Relaxed structures from a DFT study of C2H6 adsorbed on Al/Cu-terminated θ-CuAl2(101)

They can include metastable forms and reference structures, such as a clean host or a free molecule. Learned potentials proposed many of the starting structures, and made any amorphous part.

A slab (Al48C2Cu24H6), relaxed in rev-vdW-DF2 with the first 30 atoms held:
80
Lattice="12.0884 0 0 -3.0221 11.6434 0 0 0 25" pbc="T T F"
Al 3.979 2.763 6
Al 10.023 2.763 6
Al 0.957 6.644 6
Al 7.001 6.644 6
Al -2.065 10.525 6
Al 3.979 10.525 6
Cu 0 1.254 6.348
Cu 6.044 1.254 6.348
Cu 3.022 5.135 6.348
Cu 9.066 5.135 6.348
Cu 0 9.016 6.348
Cu 6.044 9.016 6.348
Al 0.957 3.626 6.696
Al 7.001 3.626 6.696
Al 3.979 7.507 6.696
Al 10.023 7.507 6.696
Al 0.957 11.388 6.696
Al 7.001 11.388 6.696
Al 2.065 1.235 7.896
Al 8.11 1.235 7.896
Al -0.957 5.116 7.896
Al 5.088 5.116 7.896
Al 2.065 8.997 7.896
Al 8.11 8.997 7.896
Cu 3.022 3.607 8.244
Cu 9.066 3.607 8.244
Cu 0 7.488 8.244
Cu 6.044 7.488 8.244
Cu 3.022 11.369 8.244
Cu 9.066 11.369 8.244
Al 5.069 2.082 8.589
Al 11.115 2.082 8.592
Al 2.05 5.964 8.591
Al 8.093 5.963 8.591
Al -0.973 9.846 8.591
Al 5.072 9.846 8.591
Al 0.968 3.565 9.757
Al 7.01 3.564 9.755
Al 3.989 7.447 9.757
Al 10.033 7.449 9.752
Al 0.967 11.328 9.757
Al 7.012 11.327 9.758
Cu 3.009 2.042 10.149
Cu 9.054 2.042 10.149
Cu -0.011 5.923 10.145
Cu 6.031 5.924 10.148
Cu 3.009 9.805 10.149
Cu 9.054 9.806 10.148
Al 0.965 0.494 10.507
Al 7.01 0.492 10.504
Al 3.988 4.374 10.505
Al 10.035 4.373 10.508
Al 0.966 8.256 10.505
Al 7.009 8.258 10.506
Al 8.073 5.88 11.638
Al 5.044 1.994 11.65
Al 11.09 1.994 11.652
Al 2.024 5.877 11.651
Al -0.999 9.757 11.652
Al 5.045 9.757 11.652
Cu 3.044 0.424 12.033
Cu 9.089 0.424 12.033
Cu 0.024 4.308 12.032
Cu 6.069 4.306 12.03
Cu 3.044 8.187 12.033
Cu 9.088 8.189 12.033
Al 1.665 2.519 12.346
Al 7.7 2.509 12.342
Al -1.342 6.417 12.333
Al 4.687 6.4 12.344
Al 1.666 10.282 12.345
Al 7.709 10.281 12.348
H 9.519 4.226 14.456
H 7.221 5.191 14.997
H 8.479 6.422 15.22
C 9.182 4.372 15.497
C 8.11 5.454 15.592
H 8.81 3.401 15.859
H 10.072 4.631 16.089
H 7.78 5.601 16.631

A slab (Al48C2Cu24H6), relaxed in rev-vdW-DF2 with the first 30 atoms held:
80
Lattice="12.0884 0 0 -3.0221 11.6434 0 0 0 25" pbc="T T F"
Al 3.979 2.763 6
Al 10.023 2.763 6
Al 0.957 6.644 6
Al 7.001 6.644 6
Al -2.065 10.525 6
Al 3.979 10.525 6
Cu 0 1.254 6.348
Cu 6.044 1.254 6.348
Cu 3.022 5.135 6.348
Cu 9.066 5.135 6.348
Cu 0 9.016 6.348
Cu 6.044 9.016 6.348
Al 0.957 3.626 6.696
Al 7.001 3.626 6.696
Al 3.979 7.507 6.696
Al 10.023 7.507 6.696
Al 0.957 11.388 6.696
Al 7.001 11.388 6.696
Al 2.065 1.235 7.896
Al 8.11 1.235 7.896
Al -0.957 5.116 7.896
Al 5.088 5.116 7.896
Al 2.065 8.997 7.896
Al 8.11 8.997 7.896
Cu 3.022 3.607 8.244
Cu 9.066 3.607 8.244
Cu 0 7.488 8.244
Cu 6.044 7.488 8.244
Cu 3.022 11.369 8.244
Cu 9.066 11.369 8.244
Al 5.071 2.083 8.591
Al 11.115 2.083 8.591
Al 2.048 5.964 8.591
Al 8.092 5.963 8.589
Al -0.973 9.845 8.592
Al 5.073 9.846 8.591
Al 0.967 3.565 9.757
Al 7.012 3.566 9.757
Al 3.991 7.447 9.755
Al 10.031 7.447 9.755
Al 0.967 11.329 9.755
Al 7.012 11.328 9.758
Cu 3.01 2.042 10.148
Cu 9.053 2.042 10.148
Cu -0.014 5.925 10.15
Cu 6.032 5.923 10.148
Cu 3.01 9.805 10.146
Cu 9.054 9.805 10.148
Al 0.966 0.493 10.507
Al 7.01 0.494 10.506
Al 3.991 4.372 10.506
Al 10.03 4.373 10.503
Al 0.965 8.259 10.508
Al 7.01 8.256 10.506
Al 2.029 5.876 11.637
Al 8.065 5.875 11.649
Al 5.045 1.994 11.652
Al 11.09 1.995 11.651
Al -0.999 9.759 11.653
Al 5.046 9.758 11.651
Cu 3.044 0.426 12.033
Cu 9.089 0.425 12.033
Cu 0.023 4.307 12.031
Cu 6.066 4.305 12.033
Cu 3.047 8.189 12.028
Cu 9.088 8.187 12.032
Al 1.665 2.52 12.345
Al 7.71 2.519 12.345
Al -1.37 6.39 12.34
Al 4.689 6.401 12.344
Al 1.675 10.293 12.339
Al 7.711 10.282 12.345
H 0.7 7.868 14.396
H 1.508 5.512 14.929
C 0.647 7.457 15.419
H 2.7 6.72 15.451
C 1.678 6.351 15.623
H -0.379 7.09 15.575
H 0.809 8.296 16.112
H 1.636 5.945 16.645

A slab (Al48C2Cu24H6), relaxed in rev-vdW-DF2 with the first 30 atoms held:
80
Lattice="12.0884 0 0 -3.0221 11.6434 0 0 0 25" pbc="T T F"
Al 3.979 2.763 6
Al 10.023 2.763 6
Al 0.957 6.644 6
Al 7.001 6.644 6
Al -2.065 10.525 6
Al 3.979 10.525 6
Cu 0 1.254 6.348
Cu 6.044 1.254 6.348
Cu 3.022 5.135 6.348
Cu 9.066 5.135 6.348
Cu 0 9.016 6.348
Cu 6.044 9.016 6.348
Al 0.957 3.626 6.696
Al 7.001 3.626 6.696
Al 3.979 7.507 6.696
Al 10.023 7.507 6.696
Al 0.957 11.388 6.696
Al 7.001 11.388 6.696
Al 2.065 1.235 7.896
Al 8.11 1.235 7.896
Al -0.957 5.116 7.896
Al 5.088 5.116 7.896
Al 2.065 8.997 7.896
Al 8.11 8.997 7.896
Cu 3.022 3.607 8.244
Cu 9.066 3.607 8.244
Cu 0 7.488 8.244
Cu 6.044 7.488 8.244
Cu 3.022 11.369 8.244
Cu 9.066 11.369 8.244
Al 5.071 2.082 8.591
Al 11.113 2.082 8.589
Al 2.049 5.963 8.591
Al 8.095 5.965 8.591
Al -0.973 9.845 8.591
Al 5.072 9.846 8.591
Al 0.965 3.565 9.755
Al 7.013 3.565 9.757
Al 3.988 7.449 9.752
Al 10.035 7.446 9.758
Al 0.967 11.327 9.757
Al 7.012 11.328 9.757
Cu 3.009 2.043 10.15
Cu 9.053 2.042 10.149
Cu -0.012 5.923 10.149
Cu 6.033 5.923 10.145
Cu 3.01 9.805 10.148
Cu 9.053 9.804 10.148
Al 0.965 0.491 10.503
Al 7.013 0.492 10.505
Al 3.989 4.375 10.509
Al 10.033 4.374 10.506
Al 0.966 8.256 10.506
Al 7.011 8.255 10.505
Al 5.049 1.992 11.644
Al 11.088 1.994 11.649
Al 2.028 5.879 11.647
Al 8.069 5.877 11.651
Al -0.999 9.756 11.651
Al 5.046 9.755 11.652
Cu 3.044 0.423 12.031
Cu 9.089 0.423 12.033
Cu 0.025 4.306 12.033
Cu 6.069 4.308 12.031
Cu 3.043 8.189 12.033
Cu 9.089 8.186 12.033
Al 1.653 2.506 12.338
Al 7.708 2.517 12.347
Al -1.354 6.4 12.347
Al 4.703 6.419 12.333
Al 1.665 10.282 12.346
Al 7.71 10.281 12.345
H 3.925 3.802 14.391
H 1.787 5.07 14.975
C 3.527 3.827 15.419
H 3.22 5.989 15.478
H 2.962 2.896 15.577
C 2.657 5.059 15.652
H 4.393 3.808 16.098
H 2.272 5.091 16.682

A slab (Al48C2Cu24H6), relaxed in rev-vdW-DF2 with the first 30 atoms held:
80
Lattice="12.0884 0 0 -3.0221 11.6434 0 0 0 25" pbc="T T F"
Al 3.979 2.763 6
Al 10.023 2.763 6
Al 0.957 6.644 6
Al 7.001 6.644 6
Al -2.065 10.525 6
Al 3.979 10.525 6
Cu 0 1.254 6.348
Cu 6.044 1.254 6.348
Cu 3.022 5.135 6.348
Cu 9.066 5.135 6.348
Cu 0 9.016 6.348
Cu 6.044 9.016 6.348
Al 0.957 3.626 6.696
Al 7.001 3.626 6.696
Al 3.979 7.507 6.696
Al 10.023 7.507 6.696
Al 0.957 11.388 6.696
Al 7.001 11.388 6.696
Al 2.065 1.235 7.896
Al 8.11 1.235 7.896
Al -0.957 5.116 7.896
Al 5.088 5.116 7.896
Al 2.065 8.997 7.896
Al 8.11 8.997 7.896
Cu 3.022 3.607 8.244
Cu 9.066 3.607 8.244
Cu 0 7.488 8.244
Cu 6.044 7.488 8.244
Cu 3.022 11.369 8.244
Cu 9.066 11.369 8.244
Al 5.071 2.082 8.592
Al 11.114 2.082 8.589
Al 2.049 5.963 8.591
Al 8.095 5.965 8.591
Al -0.973 9.845 8.591
Al 5.071 9.846 8.59
Al 0.966 3.564 9.755
Al 7.013 3.565 9.757
Al 3.988 7.449 9.751
Al 10.034 7.447 9.758
Al 0.968 11.327 9.758
Al 7.012 11.328 9.757
Cu 3.01 2.042 10.149
Cu 9.053 2.042 10.149
Cu -0.013 5.924 10.148
Cu 6.034 5.923 10.145
Cu 3.01 9.806 10.148
Cu 9.053 9.804 10.149
Al 0.965 0.491 10.504
Al 7.01 0.493 10.507
Al 3.991 4.374 10.509
Al 10.033 4.374 10.506
Al 0.965 8.257 10.506
Al 7.01 8.256 10.505
Al 5.047 1.994 11.65
Al 11.088 1.994 11.65
Al 2.029 5.88 11.64
Al 8.069 5.877 11.651
Al -0.999 9.757 11.651
Al 5.045 9.756 11.652
Cu 3.045 0.423 12.033
Cu 9.088 0.424 12.033
Cu 0.025 4.306 12.031
Cu 6.069 4.308 12.03
Cu 3.044 8.189 12.032
Cu 9.089 8.187 12.033
Al 1.654 2.506 12.341
Al 7.709 2.518 12.347
Al -1.355 6.401 12.345
Al 4.705 6.421 12.331
Al 1.665 10.281 12.347
Al 7.71 10.281 12.345
H 3.579 4.106 14.374
H 1.323 5.09 15.043
H 2.608 6.301 15.226
C 3.296 4.238 15.432
C 2.244 5.331 15.599
H 2.93 3.265 15.796
H 4.218 4.475 15.983
H 1.968 5.464 16.655

A slab (Al48C2Cu24H6), relaxed in rev-vdW-DF2 with the first 30 atoms held:
80
Lattice="12.0884 0 0 -3.0221 11.6434 0 0 0 25" pbc="T T F"
Al 3.979 2.763 6
Al 10.023 2.763 6
Al 0.957 6.644 6
Al 7.001 6.644 6
Al -2.065 10.525 6
Al 3.979 10.525 6
Cu 0 1.254 6.348
Cu 6.044 1.254 6.348
Cu 3.022 5.135 6.348
Cu 9.066 5.135 6.348
Cu 0 9.016 6.348
Cu 6.044 9.016 6.348
Al 0.957 3.626 6.696
Al 7.001 3.626 6.696
Al 3.979 7.507 6.696
Al 10.023 7.507 6.696
Al 0.957 11.388 6.696
Al 7.001 11.388 6.696
Al 2.065 1.235 7.896
Al 8.11 1.235 7.896
Al -0.957 5.116 7.896
Al 5.088 5.116 7.896
Al 2.065 8.997 7.896
Al 8.11 8.997 7.896
Cu 3.022 3.607 8.244
Cu 9.066 3.607 8.244
Cu 0 7.488 8.244
Cu 6.044 7.488 8.244
Cu 3.022 11.369 8.244
Cu 9.066 11.369 8.244
Al 5.072 2.083 8.591
Al 11.115 2.082 8.591
Al 2.049 5.965 8.591
Al 8.094 5.965 8.591
Al -0.973 9.845 8.592
Al 5.069 9.845 8.59
Al 0.966 3.568 9.752
Al 7.011 3.566 9.757
Al 3.989 7.447 9.757
Al 10.034 7.446 9.759
Al 0.968 11.328 9.757
Al 7.01 11.326 9.755
Cu 3.011 2.042 10.146
Cu 9.052 2.043 10.148
Cu -0.013 5.925 10.149
Cu 6.031 5.924 10.149
Cu 3.009 9.805 10.149
Cu 9.054 9.804 10.149
Al 0.969 0.492 10.508
Al 7.009 0.493 10.505
Al 3.987 4.375 10.505
Al 10.031 4.377 10.506
Al 0.965 8.256 10.507
Al 7.01 8.255 10.505
Al 11.095 1.999 11.637
Al 5.046 1.996 11.651
Al 2.023 5.876 11.652
Al 8.067 5.876 11.652
Al -0.999 9.757 11.653
Al 5.044 9.757 11.65
Cu 3.046 0.426 12.032
Cu 9.091 0.425 12.03
Cu 0.022 4.308 12.033
Cu 6.066 4.306 12.033
Cu 3.043 8.187 12.033
Cu 9.089 8.186 12.034
Al 1.679 2.535 12.334
Al 7.709 2.519 12.343
Al -1.357 6.4 12.348
Al 4.688 6.401 12.345
Al 1.665 10.281 12.346
Al 7.701 10.272 12.343
H 0.375 0.433 14.479
H 10.158 1.383 15.007
H 11.401 2.637 15.186
C 0.044 0.606 15.518
C 11.046 1.675 15.589
H 8.754 11.285 15.911
H 0.935 0.893 16.096
H 10.721 1.849 16.625
